DFT results

crystal, space group, system, method, me* [m_e]
cubic perovskite lead metastannate, Pm-3m, -, DFT (PBEsol), 0.24
antimony(III) iodide, R-3, lattice fixed to that of AsI3, rev-vdW-DF2, 0.38